Q: What does LDA give for TlGaTe2 in Ama2?
A: The calculated min. direct gap is 0.670 eV.

Task: estimate the HSE06 result for TiRb2ClBr5 in I4mm (using the Rb2ZrClBr5 cell parameters).
Answer: calculated min. direct gap 2.818 eV and median of the optical transition energies 8.557 eV

Task: estimate the HSE06+SOC result for Cs3ScF6 in Fm-3m (on the lattice of Cs3TbF6).
Answer: calculated min. direct gap 7.956 eV

Q: What does GW (G0W0@r2SCAN) give for BiBa4I5 in Immm (remark: doubtful: the differences between the cells may be largely numerical noise or rounding)?
A: The calculated min. direct gap is 2.461 eV.